When niobium nitride (Fm-3m, no. 225) is calculated with WC, the electronic density of states near the Fermi level (within about 0.4 eV) is 0.461 states/eV per atom. When Ni2AuPb (P4/mmm) is calculated with HSE, the electronic density of states near the Fermi level (within about 0.2 eV) is 0.317 states/eV per atom and the ⟨vF⟩ is 6.608 10⁵ m/s.